OFR2 run on NbNi5 (F-43m, #216) finished: DOS near EF (about ±0.2 eV) = 0.752 states/eV per atom
PET-OMAD-S (machine-learned potential) run on WMo2Si6 (C222, #21) finished: compression modulus = 206 GPa
PBEsol run on YAu2Tl (Fm-3m, #225) (remark: without LO-TO splitting) finished: highest Γ-point phonon frequency = 132 cm^-1
PBEsol run on half-Heusler TiCoAs (F-43m, #216) finished: Poisson's ratio (Hill) = 0.271, longitudinal acoustic velocity (polycrystalline average) = 6.602 km s⁻¹, polycrystalline transverse sound velocity = 3.699 km s⁻¹, Debye temperature ΘD from the average sound velocity = 506.8 K
PET-OMat-S (machine-learned potential) run on VFe2Ni (P4/mmm, #123), at a pressure of 2.5 GPa finished: V/N = 11.2 Å³/atom
G0W0+BSE run on SrCd2F6 (P-31m, #162) finished: Eb^exc of the direct-exciton ground state = 1.620 eV, photon energy of the first optically allowed exciton resonance = 7.021 eV, index of refraction at 589 nm (excitons included) = 1.498
PET-OMat-S (machine-learned potential) run on GaAl2As3 (I-4m2, #119) finished: V/N = 23.6 Å³/atom
HSE06 run on TaNbAs2O10 (Amm2) finished: compression modulus = 111 GPa
MACE-MPA-0 (machine-learned potential) run on ordered InP0.8Sb0.2 (Imm2, #44), biaxial ε∥ = -2.4%, (100) plane finished: lowest optical-branch frequency at the BZ center (negative for an imaginary mode) = 41.76 cm^-1
HSE06 run on MgZn2WO6 (R3) finished: lowest optical-branch frequency at the BZ center (negative for an imaginary mode) = 66.66 cm^-1
HSE06 run on Mg2Y2AgAu3 (I4mm, #107) finished: DOS near EF (about ±0.4 eV) = 0.432 states/eV per atom, highest Γ-point phonon frequency of the simulation cell = 224.1 cm^-1, mixing energy relative to MgYAu2 and MgYAg2 in the P4/mmm structure = -6.768 meV/atom
SevenNet-0 (machine-learned potential) run on CaCdAsH (P6_3mc, #186) finished: compression modulus = 42 GPa